{"formula": "SiH4 adsorbed on bare monoclinic HfO2(001)", "case": "coverage 0.95 per nm², intact", "xc": "r2SCAN+rVV10", "remark": "not checked against measurements; the surface is metastable, as it has a lower form; at best metastable, as a reacted form is lower in r2SCAN+rVV10; a bond of the surface opens", "ΔE_ads (negative means binding) [eV]": -1.62}